HSE06 (partly with r2SCAN force constants) + T-matrix and Boltzmann transport run on β-Si3N4 [P63/m], P on Si's site, charge -1, P relaxed off the site, like an interstitial beside a vacancy, no free-carrier scattering, 1e20 defects/cm³ (remark: the same calculation in r2SCAN missed its lab check on dopants that give free carriers; the defect's scattering is probably a little low; this method makes the pure crystal's conductivity far too high) finished: mean phonon-defect scattering rate from the force-constant change alone (2 THz) = 0.56 ns⁻¹, mean phonon-defect scattering rate from the force-constant change alone (3 THz) = 6.9 ns⁻¹, mean phonon-defect scattering rate from the force-constant change alone (4 THz) = 9.6 ns⁻¹, mean phonon-defect scattering rate from the force-constant change alone (6 THz) = 110 ns⁻¹, mean phonon-defect scattering rate from the force-constant change alone (8 THz) = 140 ns⁻¹, mean phonon-defect scattering rate from the force-constant change alone (12 THz) = 130 ns⁻¹
ωB97M-V//ωB97X-D3(BJ) run on the gas-phase dissociation SnH(NMe2) → SnH + NMe2 (remark: not checked against measurements) finished: bond dissociation energy at 0 K = 2.64 eV